Crystal & Symmetry & Theory & Remark & Formation energy [eV/atom] \\
\hline
ordered CaLaIr$_{4}$As$_{3.5}$P$_{0.5}$ & I4mm, tetragonal & PBEsol & - & -0.65 \\
Sc3AsSe & P21/m & SG4 & - & -1.24 \\
Ga2Te5 & C2/m & PET-OMAD-S+D3(BJ) (machine-learned potential) & - & -0.18 \\
MgHf$_{4}$Zr$_{5}$ & P4/mmm, tetragonal & SOGGA & doubtful: it includes the strain energy of another functional's geometry & 0.04 \\